Calculated properties

Calculations on intermetallic Ni5Pt3Sn8 (space group C2/m, monoclinic) with hybrid DFT (HSE06) (remark: doubtful: it includes the strain energy of another functional's geometry) yield an energy relative to the composition-weighted average of PtSn and NiSn in their P63/mmc forms of -9.495 meV atom⁻¹.